Computed values

| Crystal | Space group | Theory | Result |
|---|---|---|---|
| tetragonal AgCuSiTe<sub>4</sub>Zn | I-4 | r2SCAN with spin-orbit coupling | r2SCAN valence-band split-off energy 0.581 eV; valence-band-edge spin splitting calculated with r²SCAN 14 meV; r2SCAN k-linear spin-splitting coefficient at the VBM 0.40 eV Å; Rashba contribution to the spin texture at the valence band edge (r2SCAN) 0.00 %; single-axis spin fraction at the valence band edge in r²SCAN 50 % |
| tetragonal CdCu<sub>2</sub>Se<sub>4</sub>Si | I-42m | r2SCAN with spin-orbit coupling | r2SCAN valence-band split-off energy 0.119 eV; valence-band-edge spin splitting calculated with r²SCAN 0.000 meV; r2SCAN k-linear spin-splitting coefficient at the VBM 0.01 eV Å; Rashba contribution to the spin texture at the valence band edge (r2SCAN) 0.00 %; conduction-band-edge spin splitting calculated with r²SCAN 0.000 meV |
| orthorhombic Cd<sub>2</sub>HgSSe<sub>2</sub> | Cmc2<sub>1</sub> | r2SCAN with spin-orbit coupling | r2SCAN valence-band split-off energy 0.204 eV; valence-band-edge spin splitting calculated with r²SCAN 0.000 meV; r2SCAN k-linear spin-splitting coefficient at the VBM 0.08 eV Å; Rashba contribution to the spin texture at the valence band edge (r2SCAN) 89 %; single-axis spin fraction at the valence band edge in r²SCAN 81 % |
| tetragonal AgAlCd<sub>2</sub>Te<sub>4</sub> | I-42m | r2SCAN with spin-orbit coupling | r2SCAN valence-band split-off energy 0.708 eV; valence-band-edge spin splitting calculated with r²SCAN 12 meV; r2SCAN k-linear spin-splitting coefficient at the VBM 0.28 eV Å; Rashba contribution to the spin texture at the valence band edge (r2SCAN) 0.00 %; single-axis spin fraction at the valence band edge in r²SCAN 50 % |
| cubic ordered Hg<sub>0.25</sub>Zn<sub>0.75</sub>Te | P-43m | r2SCAN with spin-orbit coupling | r2SCAN valence-band split-off energy 0.850 eV; valence-band-edge spin splitting calculated with r²SCAN 0.000 meV; conduction-band-edge spin splitting calculated with r²SCAN 0.000 meV; coefficient of the k-linear term in the conduction-band-edge spin splitting calculated with r2SCAN 0.00 eV Å; Rashba character of the spin texture around the conduction band minimum in r²SCAN 0.00 % |
| HgBeTe2 | I-42d | r2SCAN with spin-orbit coupling | r2SCAN valence-band split-off energy 0.847 eV; valence-band-edge spin splitting calculated with r²SCAN 7 meV; r2SCAN k-linear spin-splitting coefficient at the VBM 0.32 eV Å; Rashba contribution to the spin texture at the valence band edge (r2SCAN) 0.00 %; single-axis spin fraction at the valence band edge in r²SCAN 50 % |
| ZrPdSn | F-43m | r2SCAN with spin-orbit coupling | r2SCAN valence-band split-off energy 0.120 eV; valence-band-edge spin splitting calculated with r²SCAN 0.000 meV; conduction-band-edge spin splitting calculated with r²SCAN 4 meV; coefficient of the k-linear term in the conduction-band-edge spin splitting calculated with r2SCAN 0.20 eV Å; Rashba character of the spin texture around the conduction band minimum in r²SCAN 0.00 % |
| trigonal ScSiTe<sub>3</sub> | P-31m | r2SCAN with spin-orbit coupling | r2SCAN valence-band split-off energy 0.798 eV; valence-band-edge spin splitting calculated with r²SCAN 0.000 meV; r2SCAN k-linear spin-splitting coefficient at the VBM 0.00 eV Å; Rashba contribution to the spin texture at the valence band edge (r2SCAN) 0.00 %; conduction-band-edge spin splitting calculated with r²SCAN 0.000 meV |
| rhombohedral AsInTeZn | R3m | r2SCAN with spin-orbit coupling | r2SCAN valence-band split-off energy 0.543 eV; valence-band-edge spin splitting calculated with r²SCAN 0.000 meV; r2SCAN k-linear spin-splitting coefficient at the VBM 0.02 eV Å; Rashba contribution to the spin texture at the valence band edge (r2SCAN) 0.00 %; conduction-band-edge spin splitting calculated with r²SCAN 0.000 meV |
| Cd3BeTe4 | P-43m | r2SCAN with spin-orbit coupling | r2SCAN valence-band split-off energy 0.835 eV; valence-band-edge spin splitting calculated with r²SCAN 0.000 meV; conduction-band-edge spin splitting calculated with r²SCAN 0.000 meV; coefficient of the k-linear term in the conduction-band-edge spin splitting calculated with r2SCAN 0.00 eV Å; Rashba character of the spin texture around the conduction band minimum in r²SCAN 0.00 % |
| Zn4Te3Se | P-43m | r2SCAN with spin-orbit coupling | r2SCAN valence-band split-off energy 0.768 eV; valence-band-edge spin splitting calculated with r²SCAN 0.000 meV; conduction-band-edge spin splitting calculated with r²SCAN 0.000 meV; coefficient of the k-linear term in the conduction-band-edge spin splitting calculated with r2SCAN 0.00 eV Å; Rashba character of the spin texture around the conduction band minimum in r²SCAN 0.00 % |
| CuGaTeSe | I212121 | r2SCAN with spin-orbit coupling | r2SCAN valence-band split-off energy 0.363 eV; valence-band-edge spin splitting calculated with r²SCAN 0.000 meV; r2SCAN k-linear spin-splitting coefficient at the VBM 0.15 eV Å; Rashba contribution to the spin texture at the valence band edge (r2SCAN) 0.00 %; single-axis spin fraction at the valence band edge in r²SCAN 87 % |